With r2SCAN meta-GGA, we obtain for rhombohedral SiO₂ [R-3] a mean phonon frequency (Si) of 614 cm-1 and a mean phonon frequency (O) of 542 cm-1.
Calculations on holes in Ag2B2SeS3 [C2] with r2SCAN+SOC yield a Seebeck coefficient at 900 K (doping 1e+18 per cm³) of 785 μV/K, a Seebeck coefficient at 900 K (doping 1e+19 per cm³) of 586 μV/K, a Seebeck coefficient at 900 K (doping 1e+20 per cm³) of 391 μV/K and a Seebeck coefficient at 900 K (doping 1e+21 per cm³) of 207 μV/K.
Calculations on p-type conduction in triclinic Na₂S₂O₈ [P-1] with r2SCAN+SOC (remark: The holes are so heavy that they may hop rather than move in bands, which the calculation assumes) yield a highest power factor over relaxation time (300 K) of 7.8 ×10¹⁰ W/(m K² s), a highest power factor over relaxation time (600 K) of 8.1 ×10¹⁰ W/(m K² s) and a highest power factor over relaxation time (900 K) of 8.0 ×10¹⁰ W/(m K² s).
With r2SCAN meta-GGA, we obtain for ScGa(BO3)2 [R-3] a nearest neighbours (B–O) of 1.38 Å, a nearest neighbours (Ga–O) of 1.99 Å and a nearest neighbours (Sc–O) of 2.13 Å.
With HSE06+SOC, we obtain for electrons in BaCaTa2O7 [Immm] a Seebeck coefficient at 600 K (doping 1e+18 per cm³) of -579 μV/K, a Seebeck coefficient at 600 K (doping 1e+19 per cm³) of -382 μV/K, a Seebeck coefficient at 600 K (doping 1e+20 per cm³) of -192 μV/K and a Seebeck coefficient at 600 K (doping 1e+21 per cm³) of -45 μV/K.
With r2SCAN meta-GGA, we obtain for Sc3MgC [Pm-3m] a mean on site force constant (Sc) of 113 N/m, a mean on site force constant (Mg) of 66 N/m and a mean on site force constant (C) of 127 N/m.
With r2SCAN+U, we obtain for Sr2FePtO6 [P21/c] (at 300 K) a cubic forces at classical thermal displacements percent of harmonic of 16, a four phonon percent of heat carrying phonons scattering of 16 and a tunnelling percent of conductivity of 17.
With r2SCAN+rVV10, we obtain for rhombohedral YScSe₃ [R3] a rms displacement at 298 K (Y, c) of 0.107 Å, a rms displacement at 298 K (Y, perpendicular to c) of 0.089 Å, a rms displacement at 298 K (Sc, c) of 0.092 Å, a rms displacement at 298 K (Sc, perpendicular to c) of 0.097 Å, a rms displacement at 298 K (Se, c) of 0.098 Å and a rms displacement at 298 K (Se, perpendicular to c) of 0.094 Å.
With HSE06+SOC, we obtain for electrons in BaZn3ScGaO7 [P63mc] a Seebeck coefficient at 300 K (doping 1e+18 per cm³) of -360 μV/K, a Seebeck coefficient at 300 K (doping 1e+19 per cm³) of -174 μV/K and a Seebeck coefficient at 300 K (doping 1e+20 per cm³) of -48 μV/K.
With r2SCAN meta-GGA, we obtain for monoclinic AgPdF₃ [P2₁/m] an isochoric specific heat at 298 K of 0.402 J/(g K).
Calculations on conduction electrons in trigonal Bi₂Sn₅S₈ [P-3m1] with HSE06+SOC yield a Seebeck coefficient at 600 K (doping 1e+18 per cm³) of 74 μV/K, a Seebeck coefficient at 600 K (doping 1e+19 per cm³) of 66 μV/K, a Seebeck coefficient at 600 K (doping 1e+20 per cm³) of -31 μV/K and a Seebeck coefficient at 600 K (doping 1e+21 per cm³) of -42 μV/K.
Calculations on Sc4Bi3Te [Cmmm] with PBEsol+SOC yield a plasma energy of 3.4 eV, a root mean square Fermi speed of 0.56 ×10⁶ m/s, a coupling weighted logarithmic mean phonon energy of 14 meV, a coupling weighted root mean square phonon energy of 18 meV, a lambda times mean square phonon energy of 72 meV² and a phonon energy below which half of lambda lies of 20 meV.
With r2SCAN meta-GGA, we obtain for Al6Ge5 [R-3c] a band gap's slope at 300 K (by vibrations at a fixed lattice) of -0.42 meV/K, a band gap's zero point shift (by vibrations at a fixed lattice) of -57 meV and a band gap's shift at 300 K (by vibrations at a fixed lattice) of -150 meV.
Calculations on RbNd2CuS4 [Cmcm] with r2SCAN meta-GGA yield a highest mode slope of 5.7 cm-1/GPa, a highest mode Gruneisen parameter of 0.94, a least Gruneisen parameter of modes from 50 cm-1 of 0.2 and a bulk modulus of 53 GPa.
Calculations on hexagonal KSnAs [P6₃mc] with r2SCAN and r2SCAN+rVV10 yield a largest Pockels coefficient of 5.97 pm/V, a largest n3r of 92.5 pm/V and a largest n3r over the permittivity along the field of 10.6 pm/V.
With r2SCAN meta-GGA, we obtain for Cd2Ge2AsP3 [C2] (remark: signs depend on the cell's orientation) a piezoelectric stress coefficient (e34) of 0.02 C/m² and a piezoelectric stress coefficient (e36) of 0.09 C/m².
With HSE06+SOC, we obtain for p-type conduction in orthorhombic CdSO₄ [Cmcm] a Seebeck coefficient at 300 K (doping 1e+18 per cm³) of 584 μV/K, a Seebeck coefficient at 300 K (doping 1e+19 per cm³) of 388 μV/K, a Seebeck coefficient at 300 K (doping 1e+20 per cm³) of 209 μV/K and a Seebeck coefficient at 300 K (doping 1e+21 per cm³) of 100 μV/K.
Calculations on CaBe2P2 [P-3m1] (at 300 K) with r2SCAN meta-GGA yield a lattice thermal conductivity within one 100 nm grain (a) of 18 W/(m K), a lattice thermal conductivity within one 100 nm grain (b) of 18 W/(m K) and a lattice thermal conductivity within one 100 nm grain (c) of 11 W/(m K).
Calculations on NASICON-type CaHf₄(PO₄)₆ with r2SCAN meta-GGA yield a highest phonon frequency of 1257 cm-1, a highest longitudinal phonon frequency at gamma of 1257 cm-1, a mean phonon frequency of 486 cm-1, a Debye temperature of the mean phonon frequency of 932 K, a widest phonon gap of 311 cm-1 and a zero point energy of 90.4 meV/atom.
With r2SCAN+SOC, we obtain for holes in YPSe2S2 [P-1] a Seebeck coefficient at 300 K (doping 1e+18 per cm³) of 635 μV/K, a Seebeck coefficient at 300 K (doping 1e+19 per cm³) of 437 μV/K, a Seebeck coefficient at 300 K (doping 1e+20 per cm³) of 246 μV/K and a Seebeck coefficient at 300 K (doping 1e+21 per cm³) of 85 μV/K.
With r2SCAN meta-GGA, we obtain for orthorhombic OsGa₂ [Fddd] a static dielectric constant of 54.4.
With r2SCAN meta-GGA, we obtain for cubic Sn₂ClF₃ [P2₁3] a vibrational free energy (50 K) of 33 meV/atom, a vibrational free energy (100 K) of 28 meV/atom, a vibrational free energy (200 K) of 6 meV/atom, a vibrational free energy (298 K) of -26 meV/atom, a vibrational free energy (600 K) of -166 meV/atom and a vibrational free energy (1000 K) of -411 meV/atom.
With r2SCAN meta-GGA, we obtain for monoclinic KBPO₄F [Cc] (at a temperature of 300 K) a lattice thermal conductivity within one 100 nm grain (a) of 3.7 W/(m K), a lattice thermal conductivity within one 100 nm grain (b) of 3.5 W/(m K) and a lattice thermal conductivity within one 100 nm grain (c) of 0.76 W/(m K).
Calculations on tetragonal LaFeAsO [P4/nmm] (at a temperature of 300 K) with r2SCAN meta-GGA yield a median speed (heat carriers along the best direction) of 1.9 km/s and a median lifetime (heat carriers along the best direction) of 16 ps.